Simulation summary

compound & symmetry & method & remark & energy of mixing from Ba2ZnWO6 and Sr2ZnWO6 in the Fm-3m structure [meV/atom] \\
\hline
cubic BaSrZnWO6 & F-43m & DFT (r2SCAN) & doubtful: it includes the strain energy of another functional's geometry & 6.608 \\